First-principles data

- rubidium difluoroiodate in Pca2₁: BSE on r2SCAN linear dichroism in F K-edge XAS 4.56 Mb, E_CBM − E_peak for the first F K-edge XANES peak (BSE) 3.6 eV
- MgGa2H2F6 in P-3m1: BSE on r2SCAN linear dichroism in F K-edge XAS 0.60 Mb, E_CBM − E_peak for the first F K-edge XANES peak (BSE) 3.5 eV
- ordered Ba₀.₂₅Sr₂.₇₅AlO₄F in P422: BSE on r2SCAN linear dichroism in F K-edge XAS 2.30 Mb, E_CBM − E_peak for the first F K-edge XANES peak (BSE) 0.4 eV
- Bi1 Cl1 F8 in P-1: BSE on r2SCAN linear dichroism in F K-edge XAS 5.78 Mb, E_CBM − E_peak for the first F K-edge XANES peak (BSE) 3.8 eV
- rhombohedral neodymium oxyfluoride: BSE on r2SCAN linear dichroism in F K-edge XAS 0.98 Mb, E_CBM − E_peak for the first F K-edge XANES peak (BSE) 0.8 eV
- F4 Pb1 Pd1 in I4/mcm: BSE on r2SCAN linear dichroism in F K-edge XAS 0.77 Mb, E_CBM − E_peak for the first F K-edge XANES peak (BSE) 2.6 eV
- CsMgPdF5 in Imma: BSE on r2SCAN linear dichroism in F K-edge XAS 1.90 Mb, E_CBM − E_peak for the first F K-edge XANES peak (BSE) 3.8 eV
- MgTiF6 in R-3: BSE on r2SCAN linear dichroism in F K-edge XAS 0.10 Mb, E_CBM − E_peak for the first F K-edge XANES peak (BSE) 4.4 eV
- Ag1 Ba1 F1 Se1 in P4/nmm: BSE on r2SCAN linear dichroism in F K-edge XAS 0.50 Mb, E_CBM − E_peak for the first F K-edge XANES peak (BSE) -0.6 eV
- Cd2 Cs3 F7 in I4/mmm: BSE on r2SCAN linear dichroism in F K-edge XAS 1.84 Mb, E_CBM − E_peak for the first F K-edge XANES peak (BSE) 0.9 eV
- LiSO3F in C2/m: BSE on r2SCAN linear dichroism in F K-edge XAS 9.57 Mb, E_CBM − E_peak for the first F K-edge XANES peak (BSE) 5.2 eV
- (XeF2)(N2O4) in P-1: BSE on r2SCAN linear dichroism in F K-edge XAS 8.02 Mb, E_CBM − E_peak for the first F K-edge XANES peak (BSE) 5.0 eV
- BaMgF4 in Cmc21: BSE on r2SCAN linear dichroism in F K-edge XAS 2.01 Mb, E_CBM − E_peak for the first F K-edge XANES peak (BSE) 1.1 eV